Simulation summary

MACE-MPA-0 (machine-learned potential) gives Ga4CoIrSc2 (space group Amm2) a mean atomic volume of 16.2 Å^3/atom.
PET-OMat-S (machine-learned potential) gives B2 CoGa (space group Pm-3m) (+0.75% biaxial strain in the (111) plane) a strain energy of 1.392 meV atom⁻¹ and an average in-plane stress (tensile positive) of 2.460 GPa.
HSEsol predicts that AuGdMg2 (space group I4/mmm) has a calculated band-gap energy of 0.00 eV.
HSE06 gives Ag3C (space group P6322) a calculated band-gap energy of 0.00 eV.
HSE06+BSE gives NbScCaRaO6 (space group F-43m) a binding energy Eb of the lowest-energy direct exciton of 0.678 eV and a 589 nm refractive index with excitonic contributions included of 2.237.
PBEsol+DMFT predicts that ordered PdTe0.5Se0.5S (space group P1) ((001)-plane biaxial strain: -1%) has a max. long-lived d moment (PM state) of 0.020 μ_B and an instantaneous d-shell moment (maximum over sites) of 0.817 μ_B.
MN15-L gives Ag2LiCl3 (space group Cmcm) a CBM effective mass of 0.36 m_e.
SOGGA gives BiLaBa2O6 (space group C2/m) a formation energy from the elements of -2.45 eV atom⁻¹.
PBEsol predicts that Cu2Sb-type manganese aluminum germanide (+0.5% [100] uniaxial strain) has a c-axis length of 5.824 Å, a volumetric mass density of 5.940 g/cm³, a ⟨dNN⟩ of 2.503 Å, a shortest center-to-vertex distance in the Ge coordination polyhedron of 2.495 Å, a maximum first-shell Ge–neighbour separation r_max of 2.726 Å and an average lateral strain of -0.177 %. Measurements on unstrained MnAlGe (Cu2Sb type, P4/nmm) find c = 5.93 Å. Measurements on unstrained MnAlGe (tetragonal, P4/nmm) find a density of 5.65 g/cm³.
HSE06 predicts that Ba3SiS (space group Imma) has a formation energy from the elements of -1.04 eV atom⁻¹.
HSE06@PBE predicts that YRbS2 (space group R-3m) has a calculated minimum direct band gap of 4.099 eV.
r²SCAN predicts that AgPt4CoRu2 (space group P4/mmm) has a volumetric mass density of 16.12 g/cm³, a ⟨dNN⟩ of 2.708 Å, a lattice parameter along the a axis of 3.898 Å, a c-axis length of 7.789 Å and a ⟨dNN⟩ (Ag site, 12-fold coordination) of 2.798 Å.
MACE-MPA-0 (machine-learned potential) predicts that Nb4Zr (space group C2/m) (remark: doubtful: it relaxed to a cell whose proportions differ from the given one's by over 8%) has a mean atomic volume of 19.2 Å^3/atom.
PBEsol predicts that Ag3ZnCu2Lu6 (space group I4mm) has a mean atomic volume of 20.3 Å^3/atom.
PET-OMat-S (machine-learned potential) predicts that CaAg2GeS3Se (space group P21) (remark: without LO-TO splitting) has a highest Γ-point phonon frequency of 368 cm⁻¹.
HSE06 gives CrFCl2 (space group Immm) ((001)-plane biaxial strain: +1%) a magnetization M of 0.75 Bohr magnetons per atom.
r²SCAN gives Pt2Ta3ZrGe4 (space group P-1) a N(E) within ~0.4 eV of EF of 0.346 states/eV per atom and a total-energy difference E − E(ordered Cm) of -7.779 meV atom⁻¹.
r²SCAN gives Ni2CoHf3Si3 (space group P3m1) (+4.5% [0001] uniaxial strain) a mean atomic volume of 16.4 Å^3/atom.
r²SCAN predicts that Zn2PbO3 (space group Immm) (external pressure of 10 GPa) has a hole effective mass (harmonic mean over directions) of 0.791 m_e.
SevenNet-0 (machine-learned potential) gives AlCoPtMn (space group F-43m) a formation energy from the elements of -0.55 eV atom⁻¹.
SevenNet-0 (machine-learned potential) gives HfGeO4 (space group I-4m2) (remark: without LO-TO splitting) a highest Γ-point phonon frequency of 698 cm⁻¹.
HSE06 gives WCo4Al5 (space group P4/mmm) a magnetization M of 0.19 Bohr magnetons per atom.
r²SCAN predicts that Al6AuCuLa6Si4 (space group P-62m) ((0001)-plane biaxial strain: +4.5%) has a lattice parameter along the a axis of 7.587 Å, a c-axis length of 8.548 Å, a volumetric mass density of 5.331 g/cm³, a ⟨dNN⟩ of 2.900 Å, a shortest center-to-vertex distance in the Al coordination polyhedron of 2.664 Å and a maximum first-shell Al–neighbour separation r_max of 3.059 Å.
GAM predicts that Bi2RuKO6 (space group R3) (remark: doubtful: so small a gap may close between the k-points) has a photon energy at which the absorption coefficient reaches 10 μm⁻¹ of 1.173 eV, a 589 nm reflectivity of 24.38 %, a refractive index n (λ = 589 nm) of 2.455, an optical constant k at λ = 589 nm of 1.024, a refractive index n (λ = 193 nm) of 1.246 and an optical constant k at λ = 193 nm of 1.558.
v2-sregTM predicts that EuCsTe2 (space group P63/mmc) (-2.4% [0001] uniaxial strain) has a magnetization M of 1.50 Bohr magnetons per atom.
WC predicts that Pd5MnAs (space group P4/mmm) (UUD spin structure) has a calculated band-gap energy of 0.00 eV.
PBEsol predicts that Co3Zn2B2 (space group Cmmm) (no spin) (remark: doubtful: the average over energy may be far from the value at the Fermi level itself, and can even change the other way) has a N(E) within ~0.4 eV of EF of 0.801 states/eV per atom.
HSE06+D3(BJ) gives C5H4N2O2 (space group P21/m) (remark: doubtful: it includes the strain energy of another functional's geometry) a formation energy from the elements of -0.32 eV atom⁻¹.
HSE06 predicts that MgAg2SiO4 (space group I-4) has a calculated minimum direct band gap of 2.817 eV and a median of the optical transition energies of 10.17 eV.
HSE06 gives BaLiSbICl5 (space group P1) (remark: doubtful: it includes the strain energy of another functional's geometry) a formation energy from the elements of -1.62 eV atom⁻¹.
LDA gives Sc5Sb4Se (space group I4/m) (+1.5% [100] uniaxial strain) a N(E) within ~0.2 eV of EF of 0.296 states/eV per atom.
r²SCAN predicts that NiZr6Se2 (space group P-62m) has a formation energy from the elements of -0.81 eV atom⁻¹.